Computed values

## MgCd3Te3Se in R3m
DFT-HSE06 results
theoretical energy gap: 1.82 eV

## HfSn3S4Se4 in Cm
HSE06+D3 results
theoretical energy gap: 1.20 eV

## CsSrCl3 in P4/mbm, (100) surface, 3.9 Å film
HSE12s results
theoretical energy gap: 5.48 eV

## FePtCu2(100) surface in I-4m2, 5.5 Å film
DFT-HSE06 results
theoretical energy gap: 0.00 eV

## NiIr2Si2 in C2/m
DFT-PBEsol results
theoretical energy gap: 0.00 eV

## Y5Bi4Te(110) surface in I4/m, 13.9 Å film
GAM results
theoretical energy gap: 0.00 eV

## CaZnAl in Imm2, (100) surface, 6.8 Å film
DFT-HSE06 results
theoretical energy gap: 0.00 eV

## YScNi2Zn(100) surface in Imm2, 10.3 Å film
SOGGA results
theoretical energy gap: 0.00 eV

## Ba2Cu3AuP8 in C2
r2SCAN-L results
theoretical energy gap: 0.35 eV

## Ni3AgSn2Bi(010) surface in Cm, 8.3 Å film
DFT (LDA) results
theoretical energy gap: 0.00 eV

## Pt6Cu5Sb, (001)-oriented slab, about 12 Å thick (on the ordered crystal's own axes)
vdW-DF-C09 results
theoretical energy gap: 0.00 eV

## Np in Pnma
OFR2 results
theoretical energy gap: 0.00 eV
measured: band gap = 0 eV (a metal, no gap)

## AcHO2(100) surface in P21/m, 13.0 Å film
DFT-PBEsol results
theoretical energy gap: 2.94 eV

## YCuPb in P63mc, (10-10) surface, 7.9 Å film
HSE03 results
theoretical energy gap: 0.00 eV

## Ca4Zn3Sn(10-10) surface in R-3m, 6.0 Å film
DFT-HSE06 results
theoretical energy gap: 0.00 eV

## La2Y2Sn2O in I4/mmm
GAM results
theoretical energy gap: 0.00 eV

## Ti8Co7Ir in I4/mmm
HSE12 results
theoretical energy gap: 0.00 eV

## Na4TlI5(010) surface in Immm, 13.2 Å film
HSEsol results
theoretical energy gap: 4.17 eV

## Y4Co3Ga in Pmm2
DFT-HSE06 results
theoretical energy gap: 0.00 eV

## Sc2Cu2Sn in Cmmm
vdW-DF3-opt1 results
theoretical energy gap: 0.00 eV

## Ta2NbWC4(11-20) surface in R3m, 7.8 Å film
DFT-HSE06 results
theoretical energy gap: 0.00 eV

## Y2TeSe in P4mm, (110) surface, 14.5 Å film
vdW-DF3-opt1 results
theoretical energy gap: 0.00 eV

## HfAgZn(10-10) surface in P-62m, 13.4 Å film
DFT-HSE06 results
theoretical energy gap: 0.00 eV

## SrO2(100) surface in Immm, 10.5 Å film
HISS results
theoretical energy gap: 4.05 eV